First-principles data

| Formula | Symmetry | System | Functional | Remark | Result |
|---|---|---|---|---|---|
| hydroxylated β-Ga₂O₃(010) surface with 5.8 terminal and 5.8 bridging OH groups per nm² | - | Hf atom (in C11H25HfN3; bonded to 3 N and 5 C, and to O of the surface) of reacted HfCp(NMe2)3 (turned into C11H25HfN3 (with H2 from the slab, on O)), adsorbate coverage of 0.73 per nm² | r2SCAN on r2SCAN+rVV10 geometries | other products may be lower | Q_Bader of Hf (ground state) 2.37 e; atoms-in-molecules (AIM) charge on Hf with the core vacancy present and its charge counted 2.34 e; change in adsorbate Bader electron population from the ground state to the core-hole state (overestimates electron transfer) 0.25 |
| Ta₄N₅ | I4/m | added Hf atom, having replaced one Ta by kick-out, that Ta pushed off its site | DFT-r2SCAN | - | Hf Bader charge 2.27 e; local magnetic moment on Hf 0 μ_B; V_rel 10.1 Å³; closest Hf-N contact 2.15 Å |
| β-Si₃N₄ | - | complex formed by an O dopant on a N site and a Hf dopant on a Si site, charge +1, on the N site with 3 Si at 1.73 Å, atom: Hf with 4 N at 1.97 to 2.76 Å and 1 O at 2.04 Å, part of the defect | DFT-r2SCAN | - | QTAIM atomic charge of Hf in the ground state 2.34 e |
| m-HfO₂(001) between two Ti₃AlC(001) contacts | - | Hf atom (bonded to 5 O at 2.07 to 2.72 Å and 1 C at 2.20 Å; bonded to the added C; 2.7 Å into the monoclinic HfO2(001) from the electrode's outer plane) at C on O's site (1.5 Å outside the electrode's outer plane) in a stack | DFT-r2SCAN | one small model of the interface; atoms move off their sites; the stack's own moments are left out | topological (Bader) charge of Hf in the ground state 2.27 e; electron gain on the core-hole atom in bands within about 1 eV of the Fermi level 0.44 |
| am-HfO₂ with a surface F concentration of 6.7 at./nm² | - | surface Hf atom (bonded to 6 O, and to F of the adsorbate; 4.0 Å below the adsorbate-free surface's top heavy atom) beside reacted ClF3 (split into ClF2 (on Hf) and F (on Hf)), adsorbate coverage of 0.84 per nm² | r2SCAN on r2SCAN+rVV10 geometries | one small patch, and a learned potential made the glass; the surface is metastable, as it has a lower form; other products may be lower | Q_Bader of Hf (ground state) 2.62 e; atoms-in-molecules (AIM) charge on Hf with the core vacancy present and its charge counted 2.77 e |
| TiN(111)/Hf₀.₅Zr₀.₅O₂/TiN(111) heterostructure with an orthorhombic Hf₀.₅Zr₀.₅O₂ layer | - | Hf atom (bonded to 6 O at 2.11 to 2.70 Å and 1 Hf at 3.16 Å; 2.0 Å from the defect's centre; 5.1 Å into the orthorhombic Hf0.5Zr0.5O2 from the electrode's outer plane that the polarization points towards) at an O vacancy (4.4 Å into the orthorhombic Hf0.5Zr0.5O2 from the electrode's outer plane that the polarization points towards) in a stack | DFT-r2SCAN | one small model of the interface; the stack's own moments are left out | topological (Bader) charge of Hf in the ground state 1.67 e |
| monoclinic HfO₂(001) sandwiched between TiN(111) electrodes | - | Hf atom (bonded to 5 O at 2.05 to 2.22 Å; 2.1 Å from the defect's centre; 2.8 Å into the monoclinic HfO2(001) from the electrode's outer plane) at an O vacancy (4.5 Å into the monoclinic HfO2(001) from the electrode's outer plane) in a stack | DFT-r2SCAN | one small model of the interface | topological (Bader) charge of Hf in the ground state 2.03 e; electron gain on the core-hole atom in bands within about 1 eV of the Fermi level 0.56 |
| (101) surface of α-cristobalite SiO₂ bearing 2.4 trimethylsiloxy and 2.4 OH groups per square nanometer | - | Hf atom (in a molecule with no bond to the surface; bonded to 4 N) of intact adsorbed Hf(NEt2)4, adsorbate coverage of 0.61 per nm² | r2SCAN on r2SCAN+rVV10 geometries | one of several forms of this termination | Q_Bader of Hf (ground state) 2.31 e; atoms-in-molecules (AIM) charge on Hf with the core vacancy present and its charge counted 2.30 e; change in adsorbate Bader electron population from the ground state to the core-hole state (overestimates electron transfer) 0.05 |